Simulation summary

crystal	system	method	remark	result
wurtzite Al0.83Sc0.17N with Y on 16.7% of the cation sites	stress-free, one quasi-random Al32Sc8Y8N48 cell, single domain	LDA	the same calculation in r2SCAN+rVV10 missed its lab check	piezoelectric coefficient d33 23.5 pm/V; piezoelectric coefficient d31 -9.1 pm/V; piezoelectric coefficient d15 -4.2 pm/V; d33,f (clamped film, along c) 11.94 pm/V
wz-AlN:Ca,Ta with 33.3% Ca and 16.7% Ta as percentages of all cation sites	no applied stress, one SQS realization with cell contents Al24Ca16Ta8N48, uniformly poled (one domain)	HSE06	the same calculation in r2SCAN+rVV10 missed its lab check; uncertain, as one strain is very soft; functionals disagree widely	piezoelectric coefficient d33 30.1 pm/V
La-substituted wurtzite ZnO (cation-site fraction 4.17%) with compensating cation vacancies (cation-site fraction 2.08%)	no applied stress, one SQS realization with cell contents Zn45La2O48, uniformly poled (one domain)	HSE06	the same calculation in r2SCAN+rVV10 missed its lab check	piezoelectric coefficient d33 10.6 pm/V; piezoelectric coefficient d31 -5.1 pm/V; piezoelectric coefficient d15 -10.8 pm/V; d33,f (clamped film, along c) 5.86 pm/V
wurtzite ZnO with Mg on 50% of the cation sites	stress-free, one quasi-random Zn24Mg24O48 cell, single domain	r2SCAN	the same calculation in r2SCAN+rVV10 missed its lab check	piezoelectric coefficient d33 16.0 pm/V; piezoelectric coefficient d31 -7.1 pm/V; piezoelectric coefficient d15 -9.4 pm/V; d33,f (clamped film, along c) 8.06 pm/V
wurtzite-structure BeO with 16.7% of its cation sites occupied by Mg	no applied stress, one SQS realization with cell contents Be40Mg8O48, uniformly poled (one domain)	LDA	not checked against measurements	piezoelectric coefficient d33 4.5 pm/V; piezoelectric coefficient d31 -2.0 pm/V; piezoelectric coefficient d15 -1.9 pm/V; d33,f (clamped film, along c) 3.17 pm/V
wz-AlN:Mg,Hf with 25% Mg and 25% Hf as percentages of all cation sites	no applied stress, one SQS realization with cell contents Al24Mg12Hf12N48, uniformly poled (one domain)	PBEsol	the same calculation in r2SCAN+rVV10 missed its lab check; uncertain, as one strain is very soft	piezoelectric coefficient d33 74.5 pm/V; piezoelectric coefficient d31 -25.7 pm/V; piezoelectric coefficient d15 -2.7 pm/V
HfO2 (polar orthorhombic Pca2₁) doped with Al on 12.5% of the cation sublattice and charge-balanced by vacancies on 3.12% of O sites	zero external stress, one Hf28Al4O62 SQS supercell, one domain, index 1 for the long axis and 3 for the polar axis, pointing along P relative to fluorite	r2SCAN	not checked against measurements; a more distorted form of the stress-free polar phase is lower; uncertain, as one strain is very soft	piezoelectric coefficient d33 -6.8 pm/V; piezoelectric coefficient d31 -9.7 pm/V; piezoelectric coefficient d32 1.3 pm/V; piezoelectric coefficient d15 -1.6 pm/V; piezoelectric coefficient d24 3.1 pm/V
Y,Gd-codoped polar orthorhombic (Pca2_1) HfO2 with Y on 3.12% and Gd on 3.12% of the cation sites and compensating vacancies on 1.56% of the O sites	zero external stress, one Hf30YGdO63 SQS supercell, one domain, index 1 for the long axis and 3 for the polar axis, pointing along P relative to fluorite	LDA	not checked against measurements	piezoelectric coefficient d33 -2.8 pm/V; piezoelectric coefficient d31 -0.8 pm/V; piezoelectric coefficient d32 -2.1 pm/V; piezoelectric coefficient d15 -1.3 pm/V; piezoelectric coefficient d24 7.5 pm/V; d33,f (clamped film, along c) -3.78 pm/V
polar orthorhombic (Pca21) Hf0.5Zr0.5O2 with Y on 6.25% of the cation sites, Ga on 6.25% of the cation sites and compensating vacancies on 3.12% of the O sites	stress-free, one quasi-random Hf14Zr14Y2Ga2O62 cell, single domain, axis 1 the long one and 3 along the polarization as counted from fluorite	r2SCAN+rVV10	not checked against measurements	piezoelectric coefficient d33 -1.3 pm/V; piezoelectric coefficient d31 0.5 pm/V; piezoelectric coefficient d32 -4.6 pm/V; piezoelectric coefficient d15 0.2 pm/V; piezoelectric coefficient d24 9.7 pm/V; d33,f (clamped film, along c) -2.73 pm/V
wz-GaN:Zn,Ta with 33.3% Zn and 16.7% Ta as percentages of all cation sites	no applied stress, one SQS realization with cell contents Ga24Zn16Ta8N48, uniformly poled (one domain)	PBEsol	the same calculation in r2SCAN+rVV10 missed its lab check	piezoelectric coefficient d33 8.8 pm/V; piezoelectric coefficient d31 -3.4 pm/V; piezoelectric coefficient d15 -2.7 pm/V; d33,f (clamped film, along c) 5.92 pm/V
wurtzite-structure ZnO with 25% of its cation sites occupied by Be	no applied stress, one SQS realization with cell contents Zn36Be12O48, uniformly poled (one domain)	r2SCAN	the same calculation in r2SCAN+rVV10 missed its lab check; functionals disagree widely	piezoelectric coefficient d33 7.5 pm/V; d33,f (clamped film, along c) 4.06 pm/V
polar orthorhombic (Pca21) ZrO2 with Se on 6.25% of the anion sites	mechanically free, Zr32O60Se4 cell, monodomain, long axis as 1, polarization as 3, sign of P taken from the fluorite reference	r2SCAN	not checked against measurements	piezoelectric coefficient d33 -5.9 pm/V; piezoelectric coefficient d31 -3.4 pm/V; piezoelectric coefficient d32 -1.2 pm/V; piezoelectric coefficient d15 -2.5 pm/V; piezoelectric coefficient d24 6.5 pm/V; d33,f (clamped film, along c) -7.49 pm/V
wurtzite-structure GaN with 16.7% of its cation sites occupied by Y	no applied stress, one SQS realization with cell contents Ga40Y8N48, uniformly poled (one domain)	LDA	the same calculation in r2SCAN+rVV10 missed its lab check	piezoelectric coefficient d33 8.1 pm/V; piezoelectric coefficient d31 -3.7 pm/V; piezoelectric coefficient d15 -4.9 pm/V; d33,f (clamped film, along c) 5.02 pm/V
wurtzite-structure AlN with 8.33% of its cation sites occupied by Sc	no applied stress, one SQS realization with cell contents Al44Sc4N48, uniformly poled (one domain)	PBEsol	-	piezoelectric coefficient d33 8.7 pm/V; piezoelectric coefficient d31 -3.4 pm/V; piezoelectric coefficient d15 -3.0 pm/V; d33,f (clamped film, along c) 6.02 pm/V
HfO2 (polar orthorhombic Pca2₁) doped with Sr on 6.25% of the cation sublattice and charge-balanced by vacancies on 3.12% of O sites	zero external stress, one Hf30Sr2O62 SQS supercell, one domain, index 1 for the long axis and 3 for the polar axis, pointing along P relative to fluorite	r2SCAN+rVV10	not checked against measurements	piezoelectric coefficient d33 -2.3 pm/V; piezoelectric coefficient d31 -1.7 pm/V; piezoelectric coefficient d32 -3.2 pm/V; piezoelectric coefficient d15 -3.5 pm/V; piezoelectric coefficient d24 5.0 pm/V; d33,f (clamped film, along c) -3.87 pm/V
wz-AlN:Be,Si with 25% Be and 25% Si as percentages of all cation sites	no applied stress, one SQS realization with cell contents Al24Be12Si12N48, uniformly poled (one domain)	HSE06	the same calculation in r2SCAN+rVV10 missed its lab check	piezoelectric coefficient d33 3.4 pm/V; piezoelectric coefficient d31 -1.3 pm/V; piezoelectric coefficient d15 -1.3 pm/V; d33,f (clamped film, along c) 2.76 pm/V